Crystal & Symmetry & Theory & Remark & Result & measured \\
\hline
Rh(111) in contact with ZnO(112̄0) & - & r2SCAN+rVV10 with HSE06 band edges & - & electron Schottky barrier 0.365 eV & - \\
Al(100) [Fm3̄m]/RbCl(100) [Fm3̄m] & - & r2SCAN+rVV10 with HSE06 band edges & this method failed a lab check: a barrier's change between two metals on one substrate & electron Schottky barrier 2.60 eV; hole Schottky barrier 3.69 eV & - \\
two-layer MoSe₂ slab & - & r2SCAN+rVV10 & this method failed a lab check: work of separation & reversible work of separation per unit interface area 0.353 J/m² & - \\
Pd₇Se₂(001) [P2₁/c]/Be(0001) [P6₃/mmc] & - & r2SCAN+rVV10 & - & work of separation (WoS) 3.06 J/m²; shortest film–substrate distance 2.09 Å; ΔΦ (Pd₇Se₂ relative to Be) -0.443 eV & - \\
In₀.₂₅Ga₀.₇₅As₀.₁₂₅Sb₀.₈₇₅/In₀.₂₅Al₀.₇₅As₀.₃₇₅Sb₀.₆₂₅ heterojunction (substrate: GaSb(001)) & - & HSE06+SOC & - & CBO (In₀.₂₅Al₀.₇₅As₀.₃₇₅Sb₀.₆₂₅ − In₀.₂₅Ga₀.₇₅As₀.₁₂₅Sb₀.₈₇₅) 0.547 eV; VBO (In₀.₂₅Ga₀.₇₅As₀.₁₂₅Sb₀.₈₇₅ − In₀.₂₅Al₀.₇₅As₀.₃₇₅Sb₀.₆₂₅) 0.490 eV; calculated band gap of In₀.₂₅Ga₀.₇₅As₀.₁₂₅Sb₀.₈₇₅ 0.361 eV; calculated band gap of In₀.₂₅Al₀.₇₅As₀.₃₇₅Sb₀.₆₂₅ 1.40 eV & - \\
Ni(001) on HfO2(110) (polar orthorhombic hafnia structure) & - & r2SCAN+rVV10 & this method failed a lab check: a work of adhesion's change between two substrates & interfacial cleavage energy 2.14 J/m²; interfacial work of adhesion (bounded above by 2γ of the metal) 2.14 J/m²; wetting angle 105 ° & - \\
amorphous SiO2/HfO2 with an oxide layer of 50% Ba and 50% Yb & - & r2SCAN & a learned potential made the glass & change in threshold voltage -0.922 V; change in thickness on adding the layer 2.78 Å; energy per cation relative to the crystalline oxide -0.804 eV & - \\
YPO₄(110) [I4₁/amd]/HfSiO₄(110) [I4₁/amd], coincidence cell 2 & - & r2SCAN+rVV10 & - & work of separation (WoS) 2.84 J/m²; shortest film–substrate distance 2.20 Å; interface dipole potential step ΔV -0.734 eV & - \\
ZnₓCd₁₋ₓSe (x = 0.4375)/Zn₀.₃₁₂₅Cd₀.₁₈₇₅Mg₀.₅Se heterojunction (substrate: InP(001)) & - & HSE06+SOC & - & CBO (Zn₀.₃₁₂₅Cd₀.₁₈₇₅Mg₀.₅Se − Zn₀.₄₃₇₅Cd₀.₅₆₂₅Se) 0.561 eV; VBO (Zn₀.₄₃₇₅Cd₀.₅₆₂₅Se − Zn₀.₃₁₂₅Cd₀.₁₈₇₅Mg₀.₅Se) 0.379 eV; calculated band gap of Zn₀.₄₃₇₅Cd₀.₅₆₂₅Se 1.68 eV; calculated band gap of Zn₀.₃₁₂₅Cd₀.₁₈₇₅Mg₀.₅Se 2.62 eV & - \\
GaN/AlₓGa₁₋ₓN (x = 0.9375) heterojunction (substrate: GaN(0001)) & - & HSE06+SOC & - & CBO (Al₀.₉₃₇₅Ga₀.₀₆₂₅N − GaN) 1.22 eV; calculated band gap of GaN 3.22 eV; calculated band gap of Al₀.₉₃₇₅Ga₀.₀₆₂₅N 4.93 eV & - \\
Ge₁₋ₓSnₓ (x = 0.125)/Si₀.₂₅Ge₀.₆₂₅Sn₀.₁₂₅ heterojunction (substrate: Ge₀.₈₇₅Sn₀.₁₂₅(001)) & - & HSE06+SOC & - & CBO (Si₀.₂₅Ge₀.₆₂₅Sn₀.₁₂₅ − Ge₀.₈₇₅Sn₀.₁₂₅) 0.259 eV; VBO (Ge₀.₈₇₅Sn₀.₁₂₅ − Si₀.₂₅Ge₀.₆₂₅Sn₀.₁₂₅) 0.139 eV; calculated band gap of Ge₀.₈₇₅Sn₀.₁₂₅ 0.268 eV; calculated band gap of Si₀.₂₅Ge₀.₆₂₅Sn₀.₁₂₅ 0.667 eV & - \\
C(110) [Fd3̄m]/SrMg₂N₂(0001) [P3̄m1] interface, coincidence cell 2 & - & r2SCAN+rVV10 with HSE06 band edges & - & VBO (C − SrMg₂N₂) -1.13 eV; CBO (C − SrMg₂N₂) 1.23 eV & - \\
Ti₃AlN(110) [Pm3̄m]/SnO₂(100) [P4₂/mnm] & - & r2SCAN+rVV10 with HSE06 band edges & this method failed a lab check: a barrier's change between two metals on one substrate & electron Schottky barrier -0.557 eV; hole Schottky barrier 3.41 eV & - \\
SrF₂(111) [Fm3̄m]/La₂O₂S(0001) [P3̄m1] & - & r2SCAN+rVV10 & - & work of separation (WoS) 1.34 J/m²; shortest film–substrate distance 2.46 Å; interface dipole potential step ΔV 0.209 eV & - \\
ZrO₂(111̄) [P2₁/c]/CdTe(100) [F4̄3m] & - & r2SCAN+rVV10 & - & work of separation (WoS) 0.447 J/m²; shortest film–substrate distance 2.37 Å; interface dipole potential step ΔV -0.619 eV & - \\
SnInTe₂(001) surface & P4/mmm & r2SCAN & - & workfunction 4.5 eV & - \\
amorphous SiO2/HfO2 with an oxide layer of 75% Al and 25% W & - & r2SCAN & a learned potential made the glass & change in threshold voltage 0.065 V; change in thickness on adding the layer 2.55 Å; energy per cation relative to the crystalline oxide 0.353 eV & - \\
Ar(111) [Fm3̄m]/SrNiF₆(101̄0) [R3̄m] & - & r2SCAN+rVV10 & - & work of separation (WoS) 0.118 J/m²; shortest film–substrate distance 3.23 Å; interface dipole potential step ΔV -0.0291 eV & - \\
Ru(0001) on MgWO4(010) (wolframite structure) & - & r2SCAN+rVV10 & this method failed a lab check: a work of adhesion's change between two substrates & interfacial cleavage energy 1.13 J/m²; interfacial work of adhesion (bounded above by 2γ of the metal) 1.13 J/m²; wetting angle 131 ° & - \\
P-62m TaN(10-11) on R-3m CdCN2(01-12) & - & r2SCAN+rVV10 & this method failed a lab check: work of separation & work of separation (WoS) 1.75 J/m² & - \\
Fm-3m TaC(100) on P63/mmc Ru(10-10), fit 3 & - & r2SCAN+rVV10 & - & work of separation (WoS) 3.78 J/m²; shortest film–substrate distance 2.16 Å; ΔΦ (TaC relative to Ru) -1.26 eV & - \\
ZnₓCd₁₋ₓSe (x = 0.125)/CdₓMg₁₋ₓSe (x = 0.125) heterojunction (substrate: Zn₀.₂₅Cd₀.₇₅Se(001)) & - & HSE06+SOC & - & CBO (Cd₀.₁₂₅Mg₀.₈₇₅Se − Zn₀.₁₂₅Cd₀.₈₇₅Se) 0.988 eV; VBO (Zn₀.₁₂₅Cd₀.₈₇₅Se − Cd₀.₁₂₅Mg₀.₈₇₅Se) 0.696 eV; calculated band gap of Zn₀.₁₂₅Cd₀.₈₇₅Se 1.44 eV; calculated band gap of Cd₀.₁₂₅Mg₀.₈₇₅Se 3.12 eV & - \\
ZnS(110) [F4̄3m]/SiO₂(110) [I4̄2d] interface & - & r2SCAN+rVV10 with HSE06 band edges & - & VBO (ZnS − SiO₂) 2.83 eV; CBO (ZnS − SiO₂) -1.59 eV & the interface of SiO2 with ZnS: valence band offset = 2.8 eV (ZnS's edge is the higher, (111) face) \\
KTaO3 & Fd-3m & r2SCAN & - & r2SCAN electronic dielectric constant 4.04 & KTaO3 (Pm-3m): electronic permittivity = 4.592 \\